Calculated properties

[DFT-PBEsol] VCoPtPd in #119, (100) slab, thickness t = 3.7 Å (remark: doubtful): work function φ = 5.11 eV
[vdW-DF-cx] Au₂CuIn₂Sn in #160, neutral oxygen interstitial, relative to the pure elements, supercell of 24 atoms (remark: doubtful: it includes the strain energy of another functional's geometry): defect formation enthalpy ΔHf = -1.18 eV
[DFT-HSE06] monoclinic indium vanadate in #12, titanium on the indium site (site 2 of 2), substituted fraction x = 1/4: substitution energy E_sub = -3.77 eV
[RPA@r²SCAN] oP10-chromium tetraboride: formation energy = -0.26 eV atom⁻¹
[DFT-r2SCAN] Li4CuNBr2 in Immm, S substituting for Br, 1 in 10: substitution energy E_sub = 0.43 eV
[r²SCAN+D3(BJ)] TeS in P212121, Bi substituting for Te (site 2 of 2), 1 in 16: theoretical widest DOS gap near the Fermi level EF = 0.788 eV, theoretical HOMO-LUMO gap = 0.000 eV
[DFT-HSE06] NaAgN2O4 in Fdd2, (100) surface, 9.6 Å film: theoretical band-gap energy = 3.75 eV
[PET-OMAD-S+D3(BJ) (machine-learned potential)] Sb₃AsS₆ in #11, phosphorus on the sulfur site (site 3 of 6), substituted fraction x = 1/24: substitution energy E_sub = 1.60 eV
[MGGAC] Nb₂Ir₂In in #127, (100) slab, thickness t = 11.5 Å: work function φ = 4.25 eV
[r²SCAN+D3(BJ)-ATM] Ra₂YOsO₆ in #225, cesium on the radium site, substituted fraction x = 1/8 (remark: not the ground state): substitution energy E_sub = 3.33 eV
[GW (G0W0@r²SCAN)] Ca2Al2O5 in Ima2, Se substituting for O (site 3 of 3), 1 in 20: theoretical widest DOS gap near the Fermi level EF = 5.700 eV, theoretical HOMO-LUMO gap = 5.700 eV
[r²SCAN+SOC] Sc₂ZnGa in #123: density of states within about 0.4 eV of the Fermi energy = 0.583 states/eV per atom